Simulation summary

low-density a-InGaZnO4 model with ρ = 4.75 g·cm⁻³, In atom (bonded to 6 O at 2.09 to 2.48 Å), defect-free, melt-quenched sample 2 by r²SCAN (remark: such values missed their lab check, which had only other elements; a learned potential made the glass) → ¹¹⁵In C_Q -214 MHz, quadrupole asymmetry parameter η 0.82